DFT results

| Formula | Space group | System | Functional | Remark | ⁴⁷Ti isotropic hyperfine coupling constant [MHz] | ⁴⁷Ti anisotropic hyperfine coupling b (A∥ = a + 2b) [MHz] |
|---|---|---|---|---|---|---|
| anatase titanium dioxide | I41/amd | nickel substituting for titanium, charge +2, spin 1, about C2 symmetry, nucleus: Ti with 6 O at 1.81 to 2.16 Å, 2.16 Å from the atom with the most spin, mean of 2 alike | DD-PBE0 on HSE06 geometries | hardly checked against measurements for such a metal; a lower, rearranged state exists | 1.04 | 0.09 |